Calculated properties

When the gas-phase dissociative ionization e⁻ + CoCl2(OMe2) → CoCl(OMe2) + Cl⁺ + 2 e⁻ is calculated with CCSD(T)//ωB97X-D3(BJ) (remark: not checked against measurements), the thermochemical threshold E_th(0 K) is 16.72 eV.
We ran HISS on interstitial H in amorphous In-Si oxide (In:Si = 14:1) (remark: a learned potential made the glass; the activation energy is too high, to judge by measurements on In-Ga-Zn oxides) and found that its SD across samples of the long-range migration barrier (from the deepest site), charge +1 is 0.19 eV.
We ran DFT-r2SCAN on a complex of titanium incorporated on the hafnium sublattice and the hydrogen interstitial in monoclinic HfO2 in P21/c (net spin moment: 0 μB for charge +1, 1 μB for charge 0, metastable defect configuration for charge +1) (remark: the host also self-traps holes; such barriers missed their lab check, and real ones can be far lower) and found that its height of the crossing point above the initial-state minimum in the configuration coordinate diagram, hole capture at q = 0 is 1.20 eV and its non-radiative hole-capture barrier by Marcus theory, starting from charge state 0 is 1.04 eV.
When the band of the Al-O stretch of OH bonded to two Al and Hf (mixed with the Al-O stretch of OH bonded to two Al; one mode per cell) at the reacting site after the step O-H* + O-Hf(OH)3* → (O)2Hf(OH)2* + H2O (earlier: HfCl4 binds at O-H and loses Cl as HCl, then H2O replaces the grafted group's Cl with OH, releasing HCl (three times)) on hydroxylated α-Al2O3(0001) (15.3 bridging OH/nm²) (1.4 nm² surface cell) is calculated with rev-vdW-DF2 (remark: such values missed their lab check in r2SCAN+rVV10; the product may have lower forms; less sure, as it couples to atoms that were held), the wave number (harmonic) is 643 cm-1.
We ran DD-PBE0 on r²SCAN geometries on an additional Ir atom dissolved in a-SiC:H (42% H) (charge q = 0, average of all cells) (remark: not checked against measurements; the glass is a bond-switching model; a lower path may be missing; charge or spin leaves the guest in some cells) and found that its diffusion barrier for 10 Å of travel starting at the global-minimum site is 3.94 eV.
We ran DD-PBE0 on HSE06 geometries on Be on Si's site next to Ti on Si's site in 4H-SiC in P63mc (4H polytype, charge -1, spin 1/2, on the hexagonal site of Si and the quasi-cubic site of Si, about C1 symmetry, nucleus: C with 4 Si at 1.89 to 1.90 Å, 2.96 Å from the atom with the most spin) and found that its isotropic HFCC for ¹³C is 10.1 MHz, its ¹³C anisotropic hyperfine parameter b (A∥ = a + 2b) is 6.61 MHz and its Voronoi spin population of the atom is 0.058 electrons.
We ran r²SCAN on r²SCAN+rVV10 geometries on a surface In atom (bonded to 5 O, and to N of the adsorbate; 1.5 Å below the adsorbate-free surface's top heavy atom) beside the adsorbed product of the step O-H* + Ta(NMe2)5 → O-Ta(NMe2)4* + HNMe2 on bixbyite (Ia-3) In2O3 with a hydroxylated (111) face carrying bridging OH at an areal density of 3.4 nm⁻² (adsorbate coverage of 0.56 per nm²) (remark: the product may have lower forms) and found that its Q_Bader of In (ground state) is 1.88 e and its Bader charge on In in the core-hole state, including the charge of the hole is 2.27 e.
We ran r²SCAN+rVV10 on a surface Pt atom (bonded to 9 Pt, and to As of the adsorbate; 0.1 Å above the adsorbate-free surface's top heavy atom; one of 2 alike) beside reacted AsH3 (split into As (on Pt) and 3 × H (on Pt)) on bare Pt(111) (coverage 0.94 per nm²) (remark: other products may be lower) and found that its Pt-Pt bond length (min) is 2.74 Å, its d_max(Pt–Pt) is 2.92 Å and its Pt–As(ads) bond length is 2.37 Å.
When the band of the bend of OH bonded to Si (the higher in wavenumber of 2 such; one mode per cell) at the reacting site after the step Ge-O-H* + Hf(NMe2)4 → Ge-O-Hf(NMe2)3* + HNMe2 (earlier: GeCl4 binds at O-H and loses Cl as HCl, then H2O replaces the grafted group's Cl with OH, releasing HCl (three times)) on Q³ α-cristobalite SiO2(101) surface (4.9 SiOH nm⁻²) (1.6 nm² surface cell) is calculated with r²SCAN+rVV10 (remark: not checked against measurements; the product may have lower forms), the infrared band strength per cell for out-of-plane polarisation is 140 km/mol.
We ran HISS on iridium incorporated on the silicon sublattice in zinc-blende Si0.5Ge0.5 (ordered compound, not a random alloy, M_tot(q = 0) = 1 μB, M_tot(q = -1) = 0 μB) (remark: the same atoms are lower as another defect; the spin is unsure; such barriers missed their lab check, and real ones can be far lower) and found that its Marcus activation energy for electron capture by the defect in charge state 0 is 0.03 eV and its non-radiative hole-capture barrier by Marcus theory, starting from charge state -1 is 0.79 eV.
We ran DFT-r2SCAN on an O atom (bonded to 4 In; 3.95 Å from the defect) at interstitial H (charge -1; as a hydroxyl; nearest metals Ga at 2.5 Å, In at 2.6 Å, In at 2.6 Å, Ga at 2.6 Å and In at 3.1 Å) in amorphous In-Ga-Zn oxide (In:Ga:Zn = 3:1:1) (remark: not checked against measurements; a learned potential made the glass; metals trap two of the electrons, and in HSE06 such forms are almost never as stable as charge +1; without the cell's charged background, about 0.2 eV higher per unit of positive charge; with the core hole its sign may differ) and found that its ΔE_B(O 1s, initial state) with respect to the pristine-film O average is 0.38 eV and its initial-state ΔBE(O 1s) vs. the same atom without the defect is 0.38 eV.
We ran DD-PBE0 on HSE06 geometries on Os on Ga's site in wurtzite GaN in P63mc (charge 0, spin 1/2, about Cs symmetry, nucleus: Ga with 4 N at 1.95 to 1.96 Å, 3.19 Å from the atom with the most spin, mean of 2 alike) (remark: the isotropic part lacks core polarization) and found that its A_iso(⁶⁹Ga) is 9.75 MHz and its dipolar hyperfine coupling T(⁶⁹Ga) (A∥ = A_iso + 2T) is -0.56 MHz.
When the gas-phase reaction SiH2IOCH3 + CH3OH → SiH2(OCH3)2 + HI is calculated with ωB97X-D3(BJ), the Si–I interatomic distance for the bond that reacts in the first reactant is 2.43 Å, the Mayer bond order of the reacting Si-I bond in the first reactant is 1.12, the Si Hirshfeld charge (first reactant) is 0.36 e, the H–O bond length (reacting bond, second reactant) is 0.96 Å and the Mayer bond order in reactant 2 of the H–O bond involved in the reaction is 0.98.
We ran r²SCAN ΔSCF on a complex of carbon incorporated on the oxygen sublattice and tantalum incorporated on the hafnium sublattice in ordered Hf0.5Zr0.5O2 in Pc (polar orthorhombic phase, Hf and Zr in alternate (001) planes, charge +3, on the O site with 2 Hf at 2.04 to 2.13 Å and 1 Zr at 2.17 Å, atom: C with 2 O at 1.49 to 1.51 Å, 1 Ta at 2.04 Å and 1 Hf at 2.29 Å, part of the defect) (remark: such values missed their lab check) and found that its ΔE_B(C 1s) relative to C_O (q = -2) is 5.97 eV, its initial-state term of ΔE_B(C 1s) (reference: C on the O site, defect charge -2) is 5.28 eV and its core-hole screening contribution to the C 1s binding-energy shift with respect to substitutional C_O with charge -2 is 0.69 eV.
We ran PBEsol ΔSCF on r²SCAN geometries on a complex of calcium incorporated on the gallium sublattice and germanium incorporated on the gallium sublattice in β-Ga2O3 (charge 0, on the Ga site with 6 O at 1.94 to 2.07 Å and the Ga site with 4 O at 1.84 to 1.87 Å, atom: O with 1 Ge at 1.73 Å, 1 Ga at 1.84 Å and 1 Ca at 2.21 Å, 1.7 Å from the defect) (remark: such values missed their lab check) and found that its O 1s binding energy shift with respect to the corresponding site in the pristine bulk is 0.26 eV and its O 1s XPS chemical shift vs. the mean of all oxygen sites in the defect-free crystal is 0.37 eV.
When a periodic (111) heterostructure of alternating SrZrO3 and BaZrO3 perovskite layers (alternating 2 and 2 cation planes, zero stress) is calculated with DFT (LDA) (remark: not checked against measurements), the excess energy over a mechanical mixture of 0.5 perovskite SrZrO3 and 0.5 perovskite BaZrO3 is 51.5 meV per formula unit.
When the etch step (*Ge)GeH2F → *GeH + GeHF(g) (GeHF leaving) on hydrogen-terminated germanium (111) with one Ge-H bond per top-layer atom (cell area 1.25 nm²) is calculated with r²SCAN+rVV10 (remark: its k-points omit Γ, so the gap may be too wide), the bottom of the slab's unoccupied states relative to vacuum at the end of the step, with any evolved gas removed is -3.20 eV.
When an H atom (neighbours Ga at 1.57 Å (which has 3 O); nearest O at 2.40 and 2.73 Å) at an O vacancy with one H 3.1 Å away (charge -1; as H on metal; the missing O was bonded to 3 Ga; the metals nearest to the vacant site are Ga at 1.6 Å, Ga at 2.3 Å, Ga at 2.6 Å, Ga at 3.0 Å and Zn at 3.2 Å) in amorphous multicomponent oxide with In, Ga and Zn cations in a mole ratio of 1:4:1 is calculated with HSE06 on r²SCAN geometries (remark: such values missed their lab check, which had only other elements; a learned potential made the glass; it may ionize in a larger cell; metals trap two of the electrons, and in HSE06 such forms are almost never as stable as charge +1; includes a lasting rearrangement of the glass), the quadrupolar coupling C_Q(²H) is 0.079 MHz and the EFG asymmetry parameter η is 0.18.
We ran RPBE//r²SCAN+rVV10 on the reaction Hf* + 4 F* + 3 H(Me2amd)(g) → Hf vacancy + HfF(Me2amd)3(g) + 3 HF(g) (Me2amd = N,N'-dimethylacetamidinate) at a top Hf atom (originally bonded to 6 F) on amorphous HfF4 (1.39 nm² supercell) (remark: r2SCAN+rVV10 missed its lab check on which materials etch; one site of one small amorphous model) and found that its energy of the overall reaction per atom removed is 3.10 eV.
When a surface Al atom (bonded to 3 N, and to C of the adsorbate; level with the adsorbate-free surface's top heavy atom) beside reacted AlEt3 (split into C4H10Al (on Al and N) and C2H5 (on Al)) on clean (10-10) surface of AlN (adsorbate coverage of 1.08 per nm²) is calculated with PBEsol ΔSCF on r²SCAN+rVV10 geometries (remark: its lab check passed, but had no case like this; its calibration, in a metal, may not carry over; other products may be lower), the binding energy E_b of the aluminum 2p3/2 level with respect to the vacuum level of the surface without adsorbates (calibrated to one measured line) is 78.31 eV.
When CHOH(ads) on CH2CHCH2-precovered Mo(321) with a CH2CHCH2 areal density of 2.7 × 10^14 cm⁻² (supercell area of 1.11 nm²) is calculated with optB88-vdW//rev-vdW-DF2 (remark: the same calculation in rev-vdW-DF2 missed its lab check on clean surfaces), the formation energy w.r.t. CH4(g) + H2O(g) + H2(g) is 1.04 eV and the E_ads − E_ads(clean surface), positive if weaker is 0.11 eV.
When β-phase Si3N4(0001) with 6.0 OH and 6.0 NH per nm² and 4.0 HCl per nm² adsorbed on it (1.50 nm² supercell) is calculated with r²SCAN+rVV10 (remark: a rebuilt layer, which a real surface needn't reach; the starting surface has a lower form), the mean Bader charge (added Cl held by hydrogen bonds alone) is -0.74 e.
When oxygen-deficient ferroelectric o-phase HfO2 (Pca2_1), uncompensated, O-site vacancy fraction 3.12% (Hf32O62 cell, energetically most favorable orientation of this phase when held to the polar phase's (001) plane at +2% equibiaxial strain) is calculated with DFT (LDA) (remark: not checked against measurements), the energy above the polar Pca2_1 film is -6.3 meV per formula unit.
We ran r²SCAN+rVV10//rev-vdW-DF2 on HCOOH* dissociation to HCOO* and H* on the Rh(211) surface with 1.7 preadsorbed EtCp ligands per nm² (supercell area of 1.78 nm²) (remark: the same calculation in rev-vdW-DF2 missed its lab check on clean surfaces' barriers; the slab's lower magnetic state isn't used; the clean surface's cell may differ in width) and found that its change in apparent activation energy relative to the clean surface, both measured from the gas phase is -0.07 eV.
We ran r²SCAN+rVV10 on a surface W atom (bonded to 10 W, and to P of the adsorbate; 0.1 Å above the adsorbate-free surface's top heavy atom) beside intact adsorbed PH3 on adsorbate-free W (110) facet (adsorbate coverage of 0.88 per nm²) (remark: at best metastable, as a reacted form is lower) and found that its W-W bond length (min) is 2.75 Å, its d_max(W–W) is 3.17 Å and its W–P(ads) bond length is 2.47 Å.
When one triplet O2 molecule in a-MgAl2O4 (diffusion bottleneck in a single cell, its center 1.05 Å from the closest atom of the guest-free glass, closest contact d(O–Al) = 2.02 Å) is calculated with r²SCAN+rVV10 (remark: not checked against measurements; a learned potential made the glass; bonds of the glass change; the search can miss sites where the gas takes an electron or reacts; for the intact gas, which may also react with the glass; what the saddle joins is unconfirmed; the gas is partly an ion, which semilocal DFT favours; some of the gas's spin passes to the glass; another electronic state may be lower; a lower path may be missing; the top is approximate, as no saddle converged), the activation energy of permeability (peak of the lowest-barrier path across the glass, gas-phase reference) is 3.42 eV, the activation energy for diffusion, from the most stable site to the top of the easiest path through the glass is 2.11 eV and the zero-point contribution to the permeation barrier is 0.05 eV.
When an O atom (bonded to O, and to Ti of the surface; one of 2 alike) of intact adsorbed O2 on TiN(111), with a full layer of NH in the places of the next N (coverage 1.08 per nm²) is calculated with RPBE ΔSCF on r²SCAN+rVV10 geometries (remark: not checked against measurements; an idealized termination; a bond of the surface opens), the E_B(O 1s) + Φ(adsorbate-free surface) − E_B(O 1s of O bonded to 2 H in gas-phase H2O) is -6.51 eV.
When a complex of tantalum incorporated on the zirconium sublattice and a vacancy on the oxygen sublattice in baddeleyite (ZrO2) (charge 0, spin 1/2, on the O site with 4 Zr at a mean 2.21 Å, about C1 symmetry, nucleus: Zr with 6 O at 2.08 to 2.22 Å, 3.34 Å from the atom with the most spin) is calculated with DFT-HSE06 (remark: hardly checked against measurements for such a metal; the isotropic part lacks core polarization), the Zr-91 spin-dipolar hyperfine constant A_dip (A∥ = A_iso + 2A_dip) is -2.56 MHz.
We ran RPBE//rev-vdW-DF2 on COOH on Ir(111) at an initial Cp coverage of 1.9 nm⁻² (supercell area of 1.61 nm²) (remark: the same calculation in rev-vdW-DF2 missed its lab check on clean surfaces; the layer has a lower arrangement that the search missed; the clean surface's cell may differ in width) and found that its E_ads − E_ads(clean surface), positive if weaker is 0.12 eV.
We ran LDA on r²SCAN+rVV10 geometries on (001)-oriented polar orthorhombic HfO2 (space group Pca2_1) between short-circuited (110)-oriented tantalum electrodes (8-cation-layer film, bcc-Ta strained to the film lattice, abrupt monodomain model, polarization referenced to the cubic fluorite phase) (remark: the same calculation in r2SCAN+rVV10 missed its lab check; includes any change in the interface's bonding) and found that its electron barrier change ΔΦ_n upon polarization switching (away from the electrode minus toward it) is -0.66 eV.
We ran ωB97M-V with measured sublimation enthalpies and rev-vdW-DF2's formation energy of the solid on 5 Ti(C6H6)2 (g) + 3 SiH3N(CH3)2 (g) → Ti5Si3 (s) + 10 C6H6 (g) + 3 CH3NCH2 (g) + 6 H2 (g) (remark: this method missed its lab check) and found that its ΔH_r at 298 K is -6.52 eV.
We ran PBE0-D3(BJ)//ωB97X-D3(BJ) on the gas-phase dissociation Pt(vtms)(CO)2 → Pt(vtms)(CO) + CO (vtms: vinyltrimethylsilane) (remark: not checked against measurements) and found that its bond dissociation energy (BDE) at 0 K is 1.50 eV.